formula  case  theory  remark  smallest-magnitude principal value of the ²⁷Al hyperfine tensor [MHz]  intermediate-magnitude principal value of the ²⁷Al hyperfine tensor [MHz]  aluminum-27 A-tensor principal value with the largest magnitude [MHz]
wurtzite AlN  Ge–Ge defect pair (Ge_Al–Ge_Al), charge +1, spin 1/2, about Cs symmetry, nucleus: Al with 4 N at 1.88 to 1.90 Å, 3.16 Å from the atom with the most spin, mean of 2 alike  HSE06  this charge is never the stable one; the isotropic part lacks core polarization  12.6  12.9  15.2